Simulation summary

At the HSE06 level, TaPdGe (space group P-6m2, #187) (remark: doubtful) shows a ⟨v_F⟩ of 3.813 10⁵ m/s.
At the r2SCAN+SOC level, Zr3Te (space group Pm-3m, #221) (cell parameters taken from Ti3Te) (remark: doubtful) shows a ⟨v_F⟩ of 4.375 10⁵ m/s.
According to r²SCAN, Cu2GaSi (space group P4/mmm, #123) (cell parameters taken from Ni2GaSi) (remark: doubtful) has a ⟨v_F⟩ of 8.832 10⁵ m/s.
According to LAK, AuIn2 (space group P4/mmm, #123) (cell parameters taken from PdIn2) (remark: doubtful) has a ⟨v_F⟩ of 10.28 10⁵ m/s.
According to optB86b-vdW, BaRuTe (space group P-6m2, #187) (remark: doubtful) has a ⟨v_F⟩ of 2.749 10⁵ m/s.
At the PBEsol+SOC level, Rh2CuV (space group Fm-3m, #225) shows a ⟨v_F⟩ of 2.502 10⁵ m/s.
According to SG4, V2MoCu (space group Fm-3m, #225) (remark: doubtful) has a ⟨v_F⟩ of 2.294 10⁵ m/s.